Calculated properties

Calculations on a bilayer of H-MoSTe (Te-Mo-S from the bottom) on WSe2 midway between AbA BaB and AbA CbC stacking (site letters run upward, cations lowercase and anions uppercase, layers constrained to equal in-plane lattice constants) with rev-vdW-DF2 (remark: not checked against measurements; sensitive to the choice of valence shells) yield an energy difference ΔE with respect to the AbA BaB stacking order of 33.40 meV per unit cell and an interlayer distance between facing atomic planes of 3.522 Å.
Calculations on a bilayer of MoSSe (S-Mo-Se from the bottom) on MoSSe (Se-Mo-S from the bottom) with its upper layer shifted 7/12 of the cell's long diagonal from AbA AcA stacking (sites lettered from the bottom, anions in capitals, AbA BaB is at 1/3) with r2SCAN+rVV10 (remark: not checked against measurements) yield an energy difference ΔE with respect to the AbA BaB stacking order of 15.45 meV per unit cell and an interlayer distance between facing atomic planes of 3.158 Å.
With DFT-LDA, we obtain for a bilayer of WSSe (Se-W-S from the bottom) on MoSe2 midway between AbA BaB and AbA CbC stacking (site letters run upward, cations lowercase and anions uppercase, layers constrained to equal in-plane lattice constants) (remark: not checked against measurements) an energy difference ΔE with respect to the AbA BaB stacking order of 33.67 meV per unit cell, an interlayer distance between facing atomic planes of 3.271 Å and an electrostatic potential offset between vacuum plateaus (top minus bottom) of -650.4 mV.